Task: estimate the PBEsol ΔSCF on r2SCAN+rVV10 geometries result for a surface Ga atom (bonded to 3 N, and to O of the adsorbate; level with the adsorbate-free surface's top heavy atom; Ga-N 1.90 to 1.93 Å, Ga-adsorbate O 1.87 Å) beside reacted acetylacetone (enol) (split into C5H7O2 (on Ga) and H (on N)) on clean GaN(10-10) (θ = 1.01 nm⁻²) (remark: its lab check passed, but had no case like this; its calibration, in a metal, may not carry over; other products may be lower).
Answer: Ga 2p3/2 core-electron binding energy (CEBE) from the adsorbate-free substrate's vacuum level on a scale anchored to one measured line 1122.14 eV

Task: estimate the PBEsol on HSE06 geometries result for F on O's site next to interstitial F in α-quartz SiO2 (P3221) (charge -1, spin 1/2, about C1 symmetry, nucleus: O with 2 Si at 1.59 to 1.69 Å, 3.95 Å from the atom with the most spin) (remark: this charge is never the stable one).
Answer: isotropic part of the ¹⁷O hyperfine tensor -6.54 MHz, anisotropic ¹⁷O hyperfine coupling constant b (A∥ = a + 2b) -1.16 MHz, nuclear quadrupole coupling constant of ¹⁷O -5.26 MHz and N↑ − N↓ in the atom's Voronoi cell 0.010 electrons

Q: What does r2SCAN give for H_i defect in amorphous In-Ga-Zn oxide, cation ratio In:Ga:Zn = 2:1:2 (q = -1, H–Zn = 1.60 Å, H–Ga = 1.77 Å, nearest O at 2.37 Å from H) (remark: a learned potential made the glass; this method's wavenumbers just missed their lab check)?
A: The highest-frequency H vibrational mode (harmonic) is 1738 cm^-1 and the Bader charge on H is -0.46 e.

Task: estimate the PBEsol + Landauer transport result for the Ti-decorated Σ13 [001](510) symmetrical tilt boundary in fcc copper (Cu-site substitution, solute areal density 1.02 nm⁻²) (remark: the same calculation in r2SCAN missed its lab check on pure metals' clean boundaries; what a magnetic solute adds depends strongly on the functional; the functionals differ on the solute's moment; may not be converged; its magnetic state is unsure).
Answer: change in specific resistance relative to the clean grain boundary 0.135 fΩ m², ASR (area-specific resistance) 0.246 fΩ m², R̄ 21.8 % and Landauer conductance divided by cross-sectional area 0.8854 ×10¹⁵ S/m²

Q: What does ωB97M-V//ωB97X-D3(BJ) give for the gas-phase dissociation SnF4(AsH3)⁺ (in loosely held pieces) → SnF3(AsH3) + F⁺ (remark: not checked against measurements)?
A: The dissociation energy at 0 K is 12.31 eV.

Q: What does PBE0-D3(BJ)/SMD//B3LYP-D4 give for the wet-etch reaction in which HF in water breaks the Si-Si bond of silicon modeled as a Si(SiH3)2(OH)-SiH3 cluster (1 further explicit water, etchant at 1 mol/L, associative path) (remark: this method missed its lab check; a lower path may exist)?
A: The effective activation Gibbs energy at 25 °C (maximum rise above the lowest preceding minimum, reactants included) is 148.9 kJ mol⁻¹ and the base-10 logarithm of the per-bond Eyring rate in s⁻¹ at 25 °C and an etchant concentration of 1 mol L⁻¹ is -13.3.

Task: estimate the r2SCAN+rVV10 result for antipolar orthorhombic (Pbca) ZrO2 doped with 3.12 cat.% Sr, charge-compensated by oxygen vacancies on 1.56% of the O sites (-2% biaxial strain relative to the polar phase's (001) plane, lowest-energy orientation for this phase, one Zr31SrO63 SQS cell).
Answer: crystal volume per cation-sublattice site 33.94 Å3 and mean biaxial stress (tension positive) 0.0 GPa

Task: estimate the HSE06 result for C(O) in α-aluminium oxide (charge +1, spin 1/2, about C1 symmetry, nucleus: O with 4 Al at 1.84 to 2.17 Å, 2.51 Å from the atom with the most spin) (remark: this charge is never the stable one).
Answer: isotropic part of the ¹⁷O hyperfine tensor -30.1 MHz, anisotropic ¹⁷O hyperfine coupling constant b (A∥ = a + 2b) -9.64 MHz, nuclear quadrupole coupling constant of ¹⁷O 2.15 MHz, asymmetry of the EFG tensor 0.21, N↑ − N↓ in the atom's Voronoi cell 0.059 electrons and s-projected spin magnetization within the atom's PAW sphere 0.004 electrons

Task: estimate the transition-state theory on ωB97M-V//PBE0-D3(BJ) result for the gas-phase reaction ZnH(NEtMe) → Zn + HNEtMe (remark: not checked against measurements; spin-contaminated).
Answer: base-10 logarithm of the high-pressure limiting rate constant (in s⁻¹) at 200 °C -15.3, base-10 logarithm of the high-pressure limiting rate constant (in s⁻¹) at 300 °C -10.3 and base-10 logarithm of the high-pressure limiting rate constant (in s⁻¹) at 400 °C -6.7

Task: estimate the LDA result for antipolar orthorhombic HfO2 (space group Pbca) in which lanthanum and yttrium substitute for 6.25% and 6.25% of the cations, respectively, and 3.12% of the oxygen sites are left empty to compensate (unstressed, disorder represented by a single Hf28La2Y2O62 quasirandom cell) (remark: not checked against measurements).
Answer: calculated Eg (counting any defect levels) 3.61 eV

Task: estimate the r2SCAN result for a Zn atom (bonded to 4 O; 3.77 Å from the defect) at an O vacancy (charge 0; the missing O was bonded to 2 In and 1 Ga; nearest metals Ga at 1.1 Å, In at 2.0 Å, In at 3.0 Å, Zn at 3.2 Å and In at 3.6 Å) in a-InGaZnO4 cooled at a rate of 270 × 10¹² K/s (remark: not checked against measurements; a learned potential made the glass; includes a lasting rearrangement of the glass; with the core hole its sign may differ).
Answer: initial-state zinc 1s core-electron binding energy minus its mean value in the film without defects -0.21 eV and Zn 1s binding energy shift in the initial-state approximation, relative to the same atom without the defect -0.02 eV

Task: estimate the r2SCAN+rVV10 + SOC result for an adatom of Ti on free-standing monolayer SnS (puckered) (remark: the same atoms are lower as another defect; one charge is never the lowest in HSE06 (negative U); such values missed their lab check).
Answer: (+/0) defect level above the top of the valence band 1.15 eV, (+/0) defect level below the bottom of the conduction band 0.64 eV and vacuum-aligned ε(+1/0) -3.81 eV

Task: estimate the PBE0-D3(BJ)/SMD//B3LYP-D4 result for Si–O bond cleavage in the silicon cluster model SiH(SiH3)2-OH by HF in aqueous solution (1 M etchant, 3 more waters treated explicitly, associative channel) (remark: this method missed its lab check; the change with temperature is unreliable).
Answer: base-10 logarithm of the per-bond Eyring rate in s⁻¹ at 80 °C and an etchant concentration of 1 mol L⁻¹ 2.6

Task: estimate the r2SCAN+rVV10 result for the etch step *AlF + *NH + HF(g) + H2O(g) → *AlF-F + *NH-H + H2O(g) (HF splitting its H-F bond over AlF and NH, with H2O as the proton's relay) on AlN(10-10), with one F on each top Al and one H on each top N (0.93 nm² cell) (remark: not checked against measurements).
Answer: ΔE‡ relative to the adsorbed reactants 1.43 eV, energy of the transition state with respect to the infinitely separated reactants 0.17 eV, backward barrier from a reaction intermediate 0.25 eV and overall barrier height (greatest energy of any state above any preceding one, desorption steps included) 2.12 eV

Task: estimate the rev-vdW-DF2 result for the decomposition of surface-bound BH2 to surface-bound BH and hydrogen adatom on Mo(110) (remark: this method missed its lab check).
Answer: intrinsic activation energy of the surface step, from the adsorbed reactant 0.41 eV

Task: estimate the ωB97M-V/SMD//B3LYP-D4 with 12 explicit outer waters and a learned potential's vibrations result for the aqueous conversion of [ZrCl3(H2O)4]⁺ (pentagonal bipyramidal, singlet) to [ZrCl3(H2O)5]⁺ (square antiprismatic, singlet) (reaction balanced with liquid water) (remark: not checked against measurements; unsure by about 10 kJ/mol).
Answer: standard-state Gibbs free energy change (25 °C) 16.0 kJ mol⁻¹